DFT results

Calculations on a hexagonal ScZr2Zn6(10-10) slab [P6/mmm] (19.2 Å film) with DFT-LDA yield an electronic density of states near the Fermi level (within about 0.2 eV) of 0.925 states/eV per atom.

Calculations on a L12 Ni3Ge(311) slab [Pm-3m] (6.4 Å film) with BEEF-vdW yield an electronic density of states near the Fermi level (within about 0.2 eV) of 1.079 states/eV per atom.

With r²SCAN, we obtain for a rhombohedral Pt2NiSi4(11-20) slab [R-3m] (9.4 Å film) an electronic density of states near the Fermi level (within about 0.2 eV) of 0.401 states/eV per atom.

Calculations on an orthorhombic Ba2Au2Sn(100) slab [Immm] (9.5 Å film) with HSEsol (remark: doubtful) yield an electronic density of states near the Fermi level (within about 0.2 eV) of 0.419 states/eV per atom.

Calculations on an orthorhombic TaW3Mo4(010) slab [Immm] (6.7 Å film) with HISS yield an electronic density of states near the Fermi level (within about 0.2 eV) of 0.645 states/eV per atom.

Calculations on a (110) thin film of CaLaPdAu (about 10 Å thick, with Ni for the outermost Au) with SOGGA yield an electronic density of states near the Fermi level (within about 0.2 eV) of 0.743 states/eV per atom.

Calculations on a (100) thin film of MnCoSn4 (about 10 Å thick, with Al for the outermost Sn) with GGA-PBEsol yield an electronic density of states near the Fermi level (within about 0.2 eV) of 0.664 states/eV per atom, an electron spin polarization in an energy window around EF of -30.62 % and a maximum atom-resolved spin moment of 2.860 μ_B.

Calculations on cubic MnIrCoAl [F-43m] with r2SCAN-L yield an electronic density of states near the Fermi level (within about 0.2 eV) of 0.448 states/eV per atom, an avg. Fermi velocity vF of 1.723 10⁵ m/s, an electron spin polarization in an energy window around EF of 83.34 % and a maximum atom-resolved spin moment of 2.971 μ_B.

With GGA-PBEsol, we obtain for a monoclinic Au6Sn2Bi(001) slab [C2/c] (7.0 Å film) an electronic density of states near the Fermi level (within about 0.2 eV) of 0.346 states/eV per atom.

Calculations on rhombohedral Hf2PSe [R3m] with r²SCAN yield an electronic density of states near the Fermi level (within about 0.2 eV) of 0.559 states/eV per atom and an avg. Fermi velocity vF of 4.978 10⁵ m/s.

Calculations on a tetragonal Ir8Co(100) slab [I4/mmm] (12.1 Å film) with GGA-PBEsol yield an electronic density of states near the Fermi level (within about 0.2 eV) of 1.320 states/eV per atom, an electron spin polarization in an energy window around EF of -5.25 % and a maximum atom-resolved spin moment of 1.106 μ_B.

With DFT-LDA, we obtain for a hexagonal Pd6SnTe2(10-10) slab [P-62m] (6.4 Å film) an electronic density of states near the Fermi level (within about 0.2 eV) of 0.531 states/eV per atom.

Calculations on a hexagonal SrZn2(10-10) slab [P6_3/mmc] (10.0 Å film) with HSE yield an electronic density of states near the Fermi level (within about 0.2 eV) of 0.524 states/eV per atom.

Calculations on a rhombohedral WCo(10-10) slab [R-3m] (5.4 Å film) with HSE yield an electronic density of states near the Fermi level (within about 0.2 eV) of 0.506 states/eV per atom, an electron spin polarization in an energy window around EF of -3.15 % and a maximum atom-resolved spin moment of 2.068 μ_B.

With BLYP, we obtain for a trigonal HfZrN(11-20) slab [P3m1] (14.5 Å film) an electronic density of states near the Fermi level (within about 0.2 eV) of 0.817 states/eV per atom.

With vdW-DF2, we obtain for an orthorhombic WAs2(110) slab [Cmc2_1] (12.6 Å film) an electronic density of states near the Fermi level (within about 0.2 eV) of 0.500 states/eV per atom.

Calculations on a tetragonal ErFe2Si2(100) slab [I4/mmm] (3.9 Å film) with GGA-PBEsol (remark: doubtful) yield an electronic density of states near the Fermi level (within about 0.2 eV) of 2.068 states/eV per atom.

Calculations on orthorhombic Au3Sb2 [Ibam] with DFT-LDA yield an electronic density of states near the Fermi level (within about 0.2 eV) of 0.419 states/eV per atom.

With r²SCAN, we obtain for a monoclinic W2NiP3(100) slab [C2/m] (6.1 Å film) an electronic density of states near the Fermi level (within about 0.2 eV) of 0.733 states/eV per atom.

Calculations on CaAu2GaAl [P4/nmm] with r2SCAN+SOC yield an electronic density of states near the Fermi level (within about 0.2 eV) of 0.400 states/eV per atom.

Calculations on the (10-11) surface of Ta3In2Se6 [R32] (10.1 Å film) with vdW-DF3-opt1 yield an electronic density of states near the Fermi level (within about 0.2 eV) of 0.401 states/eV per atom.

Calculations on rhombohedral La2RhSe [R-3m] with HSE yield an electronic density of states near the Fermi level (within about 0.2 eV) of 0.548 states/eV per atom and an avg. Fermi velocity vF of 4.743 10⁵ m/s.

With r2SCAN+rVV10, we obtain for a tetragonal MoPtNi2(100) slab [I-4m2] (5.4 Å film) an electronic density of states near the Fermi level (within about 0.2 eV) of 1.095 states/eV per atom.

Calculations on a rhombohedral MgSc2Se(11-20) slab [R-3m] (7.2 Å film) with GGA-PBEsol yield an electronic density of states near the Fermi level (within about 0.2 eV) of 0.881 states/eV per atom.

With GGA-PBEsol, we obtain for tetragonal MgV2Ir3 [P4/mmm] an electronic density of states near the Fermi level (within about 0.2 eV) of 0.937 states/eV per atom, a Voigt–Reuss–Hill shear modulus of 107.2 GPa, a polycrystalline Young's modulus (Hill) of 276.0 GPa, an elastic stiffness constant C11 of 392.3 GPa, an elastic stiffness constant C12 of 117.2 GPa and an elastic stiffness constant C13 of 163.6 GPa.

Calculations on monoclinic Ca2Pd2Bi [C2/c] with r2SCAN+SOC yield an electronic density of states near the Fermi level (within about 0.2 eV) of 0.409 states/eV per atom.

With r2SCAN+SOC, we obtain for TiTa4Mo5 [P4/mmm] an electronic density of states near the Fermi level (within about 0.2 eV) of 0.886 states/eV per atom.

With GGA-PBEsol, we obtain for an orthorhombic Zr3Pt3ZnAl2(010) slab [Amm2] (6.1 Å film) (remark: doubtful) an electronic density of states near the Fermi level (within about 0.2 eV) of 1.100 states/eV per atom.

With GGA-PBEsol, we obtain for a hexagonal Hf6PtP2(10-10) slab [P-62m] (6.3 Å film) an electronic density of states near the Fermi level (within about 0.2 eV) of 1.109 states/eV per atom.

With GGA-PBEsol, we obtain for monoclinic Ca2Pd2Ga [C2/c] an electronic density of states near the Fermi level (within about 0.2 eV) of 0.353 states/eV per atom.

Calculations on a 1T-PdSe2(11-20) slab [P-3m1] (7.5 Å film) with r²SCAN yield an electronic density of states near the Fermi level (within about 0.2 eV) of 0.436 states/eV per atom.

Calculations on Ba2AuO4 [I4/mmm] with HSE yield an electronic density of states near the Fermi level (within about 0.2 eV) of 0.053 states/eV per atom.